Calculated properties

compound & symmetry & theory & result \\
\hline
RbBeF3 & P212121 & r2SCAN & mean on-site interatomic force constant (IFC) for Rb 39 N/m; mean on-site interatomic force constant (IFC) for Be 307 N/m; mean on-site interatomic force constant (IFC) for F 143 N/m \\
breathing pyrochlore Cr$_{4}$InCuS$_{8}$ & - & r2SCAN & mean on-site interatomic force constant (IFC) for Cu 62 N/m; mean on-site interatomic force constant (IFC) for In 174 N/m; mean on-site interatomic force constant (IFC) for Cr 188 N/m; mean on-site interatomic force constant (IFC) for S 160 N/m \\
Hf2Ru3Sb2 & R3m & r2SCAN & mean on-site interatomic force constant (IFC) for Hf 204 N/m; mean on-site interatomic force constant (IFC) for Ru 209 N/m; mean on-site interatomic force constant (IFC) for Sb 192 N/m \\
tetragonal Sr$_{2}$SnO$_{4}$ (distrontium stannate) & P4$_{2}$/ncm, #138 & r2SCAN & mean on-site interatomic force constant (IFC) for Sr 114 N/m; mean on-site interatomic force constant (IFC) for Sn 460 N/m; mean on-site interatomic force constant (IFC) for O 166 N/m \\
monoclinic HfHg$_{3}$Se$_{2}$Cl$_{6}$ & P2$_{1}$/c, #14 & r2SCAN+rVV10 & mean on-site interatomic force constant (IFC) for Hg 108 N/m; mean on-site interatomic force constant (IFC) for Hf 227 N/m; mean on-site interatomic force constant (IFC) for Se 154 N/m; mean on-site interatomic force constant (IFC) for Cl 69 N/m \\
orthorhombic RuOCl$_{2}$ & Immm, #71 & r2SCAN+rVV10 & mean on-site interatomic force constant (IFC) for Ru 415 N/m; mean on-site interatomic force constant (IFC) for O 290 N/m; mean on-site interatomic force constant (IFC) for Cl 116 N/m \\
monoclinic ordered BaSe$_{0.25}$S$_{0.75}$ & P2/m, #10 & r2SCAN+rVV10 & mean on-site interatomic force constant (IFC) for Ba 75 N/m; mean on-site interatomic force constant (IFC) for Se 70 N/m; mean on-site interatomic force constant (IFC) for S 62 N/m \\
V5S6 & P-31c & r2SCAN & mean on-site interatomic force constant (IFC) for V 145 N/m; mean on-site interatomic force constant (IFC) for S 159 N/m \\
orthorhombic VSr$_{3}$O$_{6}$ & Cmc2$_{1}$, #36 & r2SCAN & mean on-site interatomic force constant (IFC) for Sr 118 N/m; mean on-site interatomic force constant (IFC) for V 812 N/m; mean on-site interatomic force constant (IFC) for O 180 N/m \\
rhombohedral Hf$_{4}$C$_{3}$ & R$\bar{3}$m, #166 & r2SCAN & mean on-site interatomic force constant (IFC) for Hf 261 N/m; mean on-site interatomic force constant (IFC) for C 229 N/m \\
Na2SrV4O12 & P4/nbm & r2SCAN & mean on-site interatomic force constant (IFC) for Na 39 N/m; mean on-site interatomic force constant (IFC) for Sr 118 N/m; mean on-site interatomic force constant (IFC) for V 783 N/m; mean on-site interatomic force constant (IFC) for O 257 N/m \\
orthorhombic RuGd$_{3}$O$_{7}$ & Cmc2$_{1}$, #36 & r2SCAN & mean on-site interatomic force constant (IFC) for Gd 201 N/m; mean on-site interatomic force constant (IFC) for Ru 547 N/m; mean on-site interatomic force constant (IFC) for O 179 N/m \\
cubic Mn$_{6}$Mg$_{4}$BaO$_{15}$ & Im$\bar{3}$m, #229 & r2SCAN+U & mean on-site interatomic force constant (IFC) for Ba 31 N/m; mean on-site interatomic force constant (IFC) for Mg 182 N/m; mean on-site interatomic force constant (IFC) for Mn 370 N/m; mean on-site interatomic force constant (IFC) for O 182 N/m \\
K2NiF4 & I4/mmm & r2SCAN+U & mean on-site interatomic force constant (IFC) for K 46 N/m; mean on-site interatomic force constant (IFC) for Ni 248 N/m; mean on-site interatomic force constant (IFC) for F 89 N/m \\
orthorhombic Zn$_{2}$BaSi$_{2}$O$_{7}$ & Cmcm, #63 & r2SCAN & mean on-site interatomic force constant (IFC) for Ba 91 N/m; mean on-site interatomic force constant (IFC) for Zn 183 N/m; mean on-site interatomic force constant (IFC) for Si 740 N/m; mean on-site interatomic force constant (IFC) for O 301 N/m \\
trigonal IrMnSrO$_{6}$ & P312, #149 & r2SCAN+U & mean on-site interatomic force constant (IFC) for Sr 94 N/m; mean on-site interatomic force constant (IFC) for Mn 417 N/m; mean on-site interatomic force constant (IFC) for Ir 730 N/m; mean on-site interatomic force constant (IFC) for O 225 N/m \\